aqueous cleavage of the Ge-Si bond of GeH-Si at a corner of a ten-atom cage cut from silicon and capped with H, as on a (111) face, with Si elsewhere (a cluster model of SiGe) by OH⁻, 3 further explicit waters, etchant at 1 mol/L, direct path with no adduct by LC-ωPBE-D3(BJ)/SMD//B3LYP-D4 (remark: this method missed its lab check) → free energy of activation for step 1 (Ge-Si bond rupture with Ge-O bond formation) relative to the separate reactants at 25 °C 127.3 kJ mol⁻¹
Si-Si cleavage by OH⁻(aq) in silicon modeled as the SiH3-SiH3 cluster, no further explicit waters, etchant at 1 mol/L, associative path by ωB97M-V/C-PCM//B3LYP-D4 (remark: this method missed its lab check; the vibrations don't confirm a saddle; with so few waters the separated reactants lie too high, so the etchant seems too reactive) → free energy of the Si–O bond-forming transition state TS1 relative to the isolated reactants at 25 °C 18.6 kJ mol⁻¹
the aqueous cleavage of the Si-Br bond of Si(SiH3)3-Br (a cluster model of silicon after a halogen's etch) by HF2⁻, 4 further explicit waters, etchant at 1 mol/L, associative path by LC-ωPBE-D3(BJ)/SMD//B3LYP-D4 (remark: this method missed its lab check; no saddle was found, so a constrained structure stands in for it; in ωB97M-V/SMD it lies below a neighboring minimum, so is no barrier from that side) → free energy of the Si–F bond-forming transition state TS1 relative to the isolated reactants at 25 °C 24.3 kJ mol⁻¹
the aqueous cleavage of the Si-As bond of SiF3-AsH2 (a cluster model of arsenic-doped silicon) by F⁻, 3 further explicit waters, etchant at 1 mol/L, associative path by ωB97M-V/SMD//B3LYP-D4 (remark: this method missed its lab check; no saddle was found, so a constrained structure stands in for it) → free energy of the Si–F bond-forming transition state TS1 relative to the isolated reactants at 25 °C 31.7 kJ mol⁻¹
aqueous reaction Si(NHSiH3)2F-NHSiH3 + HF + H3PO4 (Si–N cleavage, silicon nitride cluster model), 3 further explicit waters, etchant at 1 mol/L, its parts already together, associative path by ωB97M-V/SMD//B3LYP-D4 (remark: this method missed its lab check; no saddle was found, so a constrained structure stands in for it) → free energy of the Si–F bond-forming transition state TS1 relative to the isolated reactants at 25 °C 38.8 kJ mol⁻¹
aqueous cleavage of the Si-Si bond of SiF-Si at a corner of a ten-atom cage cut from silicon and capped with H, as on a (111) face (a cluster model of silicon) by acid hydrolysis with H3O⁺, 3 further explicit waters, etchant at 1 mol/L, associative path by r2SCAN-D4/SMD//B3LYP-D4 (remark: this method missed its lab check; probably too high, as the hydronium must stay beside the bond) → Gibbs free energy of the first transition state (Si-O bond formation and H transfer) relative to the separated reactants at 25 °C 114.9 kJ mol⁻¹, ΔG for forming the first intermediate, an adduct, from the separate reactants at 25 °C 112.6 kJ mol⁻¹, G_rel of intermediate 2 after bond scission and attachment of a new group to the center (25 °C, reference: separated reactants) 156.5 kJ mol⁻¹, Gibbs energy ΔG of the post-reactive complex relative to the reactants at infinite separation (25 °C) -25.3 kJ mol⁻¹
Si-O acid hydrolysis of Si(OH)3-OH by H3O⁺(aq), 6 further explicit waters, etchant at 1 mol/L, associative path by ωB97M-V/C-PCM//B3LYP-D4 (remark: this method missed its lab check; in ωB97M-V/SMD it lies below a neighboring minimum, so is no barrier from that side; probably too high, as the hydronium must stay beside the bond) → Gibbs free energy of the first transition state (Si-O bond formation and H transfer) relative to the separated reactants at 25 °C 60.2 kJ mol⁻¹, ΔG(separated reactants → TS2) at 25 °C (H transfer) 60.4 kJ mol⁻¹
the aqueous cleavage of the Si-O bond of Si(CH2CH2CF3)(OH)2-OSiH3 (a cluster model of a low-k film or a silane's monolayer) by water, 3 further explicit waters, in pure water, associative path by ωB97M-V/SMD//B3LYP-D4 (remark: this method missed its lab check; in ωB97M-V/SMD it lies below a neighboring minimum, so is no barrier from that side) → Gibbs free energy of the first transition state (Si-O bond formation and 2 H transfers) relative to the separated reactants at 25 °C 101.5 kJ mol⁻¹, Gibbs energy of the Si–O cleavage/H-transfer transition state TS2 at 25 °C relative to the reactants at infinite separation 93.8 kJ mol⁻¹
the aqueous cleavage of the In-O bond of In(OH)2(H2O)-OSn(OH)3 (a cluster model of an oxide of In, Ga, Zn or Sn, such as IGZO or ITO) by HCl, 3 further explicit waters, etchant at 1 mol/L, its parts already together, a path on which the metal first binds the new group by LC-ωPBE-D3(BJ)/SMD//B3LYP-D4 (remark: this method missed its lab check; includes the metal's uptake of water; the metal may hold too few waters; forms with a further bridge, which can be much lower, were left out) → free energy of the In–Cl bond-forming transition state TS1 relative to the isolated reactants at 25 °C -99.5 kJ mol⁻¹, Gibbs free energy change ΔG on going from the separated reactants to the second TS (In–O scission) at 25 °C -109.6 kJ mol⁻¹, Gibbs energy ΔG of the post-reactive complex relative to the reactants at infinite separation (25 °C) -121.9 kJ mol⁻¹
the aqueous cleavage of the Si-N bond of SiF3-N(SiH3)2 (a cluster model of silicon nitride) by OH⁻, no further explicit waters, etchant at 1 mol/L, associative path by ωB97M-V/SMD//B3LYP-D4 (remark: this method missed its lab check; no saddle was found, so a constrained structure stands in for it; with so few waters the separated reactants lie too high, so the etchant seems too reactive) → free energy of the Si–O bond-forming transition state TS1 relative to the isolated reactants at 25 °C 23.6 kJ mol⁻¹
Si–N bond cleavage in the silicon nitride cluster model Si(NH2)2(OH)-NHSiH3 by HF with acetic acid in aqueous solution, 3 further explicit waters, etchant at 1 mol/L, its parts already together, associative path by PBE0-D3(BJ)/SMD//B3LYP-D4 (remark: this method missed its lab check) → free energy of the Si–F bond-forming transition state TS1 relative to the isolated reactants at 25 °C 1.0 kJ mol⁻¹, Gibbs energy of the third activated complex (Si-O bond forming) minus the summed Gibbs energies of the individual reactants at 25 °C -38.5 kJ mol⁻¹
H3PO4 attack on the Si–N bond of Si(SiH3)2(NH2)–NHSiH3 (SiRN cluster model) in water, 3 further explicit waters, etchant at 1 mol/L, associative path by r2SCAN-D4/SMD//B3LYP-D4 (remark: this method missed its lab check; no saddle was found, so a constrained structure stands in for it) → free energy of the Si–O bond-forming transition state TS1 relative to the isolated reactants at 25 °C 15.4 kJ mol⁻¹, relative Gibbs energy of TS3 (Si-N scission, 25 °C, separated reactants = 0) -14.6 kJ mol⁻¹
SiF3-N(SiH3)2 + HF reaction in water (Si–N bond breaking, silicon nitride cluster model), 4 further explicit waters, etchant at 1 mol/L, associative path by ωB97M-V/SMD//B3LYP-D4 (remark: this method missed its lab check; in ωB97M-V/SMD it lies below a neighboring minimum, so is no barrier from that side) → Gibbs free energy of the first transition state (Si-F bond formation and H transfer) relative to the separated reactants at 25 °C 30.5 kJ mol⁻¹
Si–N scission of a water-solvated silicon nitride cluster (Si(NH2)2F-NHSiH3) by H3PO4 in combination with the H3O⁺ cation, 3 further explicit waters, etchant at 1 mol/L, its parts already together, associative path by PBE0-D3(BJ)/SMD//B3LYP-D4 (remark: this method missed its lab check; in ωB97M-V/SMD it lies below a neighboring minimum, so is no barrier from that side) → free energy of the Si–O bond-forming transition state TS1 relative to the isolated reactants at 25 °C -8.3 kJ mol⁻¹
Ge(SiH3)(OH)F–SiH3 + H2O (aqueous Ge–Si cleavage, SiGe cluster model), 3 further explicit waters, in pure water, associative path by r2SCAN-D4/SMD//B3LYP-D4 (remark: this method missed its lab check; in ωB97M-V/SMD it lies below a neighboring minimum, so is no barrier from that side) → Gibbs free energy of the first transition state (Ge-O bond formation and 2 H transfers) relative to the separated reactants at 25 °C 44.8 kJ mol⁻¹, Gibbs free energy of TS3 (2 H transfers) relative to the separated reactants at 25 °C 130.1 kJ mol⁻¹
aqueous reaction Si(NH2)F2-NHSiH3 + HF + H3PO4 (Si–N cleavage, silicon nitride cluster model), 3 further explicit waters, etchant at 1 mol/L, its parts already together, associative path by r2SCAN-D4/SMD//B3LYP-D4 (remark: this method missed its lab check; no saddle was found, so a constrained structure stands in for it) → Gibbs free energy of the first transition state (Si-O bond formation and H transfer) relative to the separated reactants at 25 °C 33.5 kJ mol⁻¹